DFT results

ordered Na2MgSe0.5S1.5 (space group Fmm2); MACE-MPA-0 (machine-learned potential); formation enthalpy: -1.12 eV atom⁻¹
BiSeCl (space group Pnma); PBE+D4 (remark: doubtful: it includes the strain energy of another functional's geometry); formation enthalpy: -0.70 eV atom⁻¹
Y3Cu2 (space group P6_3/m); MACE-MPA-0 (machine-learned potential); formation enthalpy: -0.12 eV atom⁻¹
BaSrTiNbO6 (space group F-43m); MACE-MPA-0 (machine-learned potential); formation enthalpy: -3.10 eV atom⁻¹